Computed values

gas-phase dissociation GaMe2I⁺ → GaMeI⁺ + CH3
functional: ωB97M-V//ωB97X-D3(BJ)
remark: not checked against measurements
dissociation energy at 0 K: 1.15 eV

NH2 on TiN(111) terminated by a complete O layer in the following N positions, with H on one third of the O, 1.08 intact molecules per nm²
functional: RPBE
remark: an idealized termination; at best metastable, as a reacted form is lower in r2SCAN+rVV10; a bond of the surface opens
shortest bond from adsorbate N to surface Ti: 1.92 Å

cubic rhodium metal in Fm-3m, densely packed step exposing a triangular microfacet (step B) on the (111) facet, obtained from the unreconstructed stepped (775) surface with single-layer steps and 14.6 Å terraces
functional: RPBE on rescaled PBEsol geometries
remark: the same calculation in r2SCAN+rVV10 missed its lab check
step formation energy per period: 401 meV
step formation energy per length: 147.5 meV/Å

diamond cubic silicon in Fd-3m, complex of chromium at an interstitial site and a substitutional carbon atom, charge 0, spin 2, about Cs symmetry, nucleus: Cr with 1 C at 2.08 Å and 8 Si at 2.39 to 2.95 Å, part of the defect and with the most spin
functional: PBEsol on HSE06 geometries
remark: transition-metal guests' couplings missed their lab check; the orbital term is left out, and may be large
isotropic ⁵³Cr hyperfine coupling a: 8.13 MHz
axial ⁵³Cr hyperfine coupling b (A∥ = a + 2b): -3.05 MHz

loss of one H atom from adsorbed CH3CH2CH2 to the Ir(211) surface, leaving CH3CH2CH* and H*
functional: RPBE//rev-vdW-DF2
activation barrier from the adsorbed reactant: 0.12 eV

the reaction CHNH2* → CHNH* + H* on Hf/N-terminated HfN(100)
functional: r²SCAN+rVV10//rev-vdW-DF2
remark: the same calculation in rev-vdW-DF2 missed its lab check
activation barrier from the adsorbed reactant: 0.61 eV

lone Ti atom on a substrate-free h-BN monolayer having a single vacancy at an B site
functional: HSE06+rVV10 on r²SCAN+rVV10 geometries
remark: not checked against measurements; leaving the opening costs more
barrier to pass through the sheet from where it lands: 1.27 eV

tetragonal polymorph of ZrO2 (P42/nmc) with cerium replacing 6.25% of the host cations, epitaxially strained to the (001) plane of the polar phase at +1% biaxial strain, in its own lowest-energy orientation, single Zr30Ce2O64 SQS
functional: r²SCAN+rVV10
remark: not checked against measurements
shortest edge of the pseudocubic cell: 5.078 Å
middle edge of the pseudocubic cell: 5.139 Å
longest edge of the pseudocubic cell: 5.341 Å